DFT results

C2N2O6S2 in C2/c, No. 15 / r²SCAN+D3(BJ)-ATM (remark: doubtful) / effective mass of electrons 4.54 m_0
Sn2Ge3Si3 in Amm2, No. 38 / revTPSS / enthalpy of formation 0.11 eV per atom
Ba3HfTi2O9 in Amm2, -0.75% biaxial strain in the (010) plane / PBEsol / mh* (harmonic average over directions) 1.284 m_0 / strain energy per atom 1.744 meV/atom / average in-plane normal stress (+ tensile, − compressive) -2.542 GPa
InGaAl4Sb4P2 in Cm, No. 8 / PBEsol / median photon energy hν for optical transitions 3.520 eV